Simulation summary

Al2MnV [F-43m, cubic]; DFT-r2SCAN; lattice parameter a 5.877 Å; density 5.229 g/cm³; average nearest-neighbour interatomic distance 2.545 Å
ScCuSi [Cmcm]; DFT-r2SCAN; lattice parameter a 4.040 Å; lattice constant b 6.986 Å; c-axis length 6.752 Å; density 4.761 g/cm³; average nearest-neighbour interatomic distance 2.512 Å; avg. distance from Sc to its 12 NNs 2.878 Å; vs observed: ScCuSi (TiNiSi type, Pnma): density = 4.81 g/cm³ (X-ray density, X-ray diffraction)
V3HfP2 [I4mm, tetragonal], (110) in-plane biaxial strain of -1.5%; DFT-r2SCAN; lattice parameter a 3.538 Å; c-axis length 13.07 Å; density 7.983 g/cm³; average nearest-neighbour interatomic distance 2.476 Å; shortest Hf–X distance (X in the first shell) 2.482 Å; longest Hf bond length in the first coordination shell 2.599 Å
Nb2ScSi2 [P4/mbm, tetragonal]; DFT-r2SCAN; lattice parameter a 6.896 Å; c-axis length 3.456 Å; density 5.798 g/cm³; average nearest-neighbour interatomic distance 2.579 Å
GaTlSSe [R3m, rhombohedral]; r2SCAN+D3(BJ); lattice parameter a 3.832 Å; c-axis length 48.36 Å; density 6.239 g/cm³; average nearest-neighbour interatomic distance 2.522 Å
ZrHf2S4Te2 [P3m1, trigonal]; r2SCAN+D3(BJ); lattice parameter a 3.737 Å; c-axis length 18.67 Å; density 6.116 g/cm³; average nearest-neighbour interatomic distance 2.623 Å; shortest S–X distance (X in the first shell) 2.525 Å; longest S bond length in the first coordination shell 2.567 Å
Y4GaInN6 [Cm, monoclinic]; DFT-r2SCAN; lattice parameter a 11.93 Å; lattice constant b 3.800 Å; c-axis length 8.404 Å; density 5.445 g/cm³; average nearest-neighbour interatomic distance 2.154 Å; conventional-cell β 92.11 degrees
W3NbCN3 [P-6m2, hexagonal]; DFT-r2SCAN; lattice parameter a 5.803 Å; c-axis length 2.846 Å; density 13.97 g/cm³; average nearest-neighbour interatomic distance 2.194 Å